Simulation summary

LDA predicts that Ca2O8Ta3 (C2/m, no. 12) has a calculated band gap of 0.0 eV.